SrRhF6 (Fm-3m) by hybrid DFT (HSE06) => computed minimum vertical gap between the valence and conduction bands 2.34 eV
cesium rubidium palladium fluoride (CsRbPdF<sub>6</sub>) (P3m1, no. 156) by DFT (r2SCAN) => valence-band hole effective mass within the ab plane 28 m0, hole effective mass along c 5.9 m0
lanthanum gold arsenide (La<sub>2</sub>AuAs) (Cmcm, no. 63) by r²SCAN+rVV10 => DOS-weighted average of E − E<sub>F</sub> over occupied As 4s states -10.25 eV, As 4p PDOS per atom integrated over occupied states 3.7, DOS-weighted average of E − E<sub>F</sub> over occupied As 4p states -2.32 eV
La2Ni4BiSb3 (P-4m2) by DFT (r2SCAN) => formation energy per atom -0.67 eV atom⁻¹
Na3B3O5(OH)2 (Pnma) by DFT (r2SCAN) => computed minimum vertical gap between the valence and conduction bands 5.26 eV
PS<sub>2</sub>Sc<sub>3</sub> (P-3m1, no. 164) by DFT (r2SCAN) => PDOS(E<sub>F</sub>) of scandium 3d orbitals per eV per atom of Sc 0.75, PDOS(E<sub>F</sub>) of phosphorus 3p orbitals per eV per atom of P 0.075, PDOS(E<sub>F</sub>) of sulfur 3p orbitals per eV per atom of S 0.065
Rh6SiB2 (Immm) by DFT (r2SCAN) => mean net atomic charge of Rh from Bader analysis -0.18 e, mean net atomic charge of Si from Bader analysis 0.94 e, mean net atomic charge of B from Bader analysis 0.08 e
lanthanum gold indium germanide (La<sub>3</sub>AuIn<sub>3</sub>Ge<sub>2</sub>) (P-62m, no. 189) by DFT (r2SCAN) => plasma frequency ω<sub>p</sub> 2.68 eV, Fermi-surface rms average of v<sub>F</sub> 3.48 ×10⁵ m/s, λ × ρ<sub>0</sub> 26.5 ×10⁻¹⁶ Ω m², lowest Drude plasma frequency 2.24 eV, largest intraband plasma frequency 2.87 eV, product of resistivity and electron mean free path along the most favourable axis 25.0 ×10⁻¹⁶ Ω m²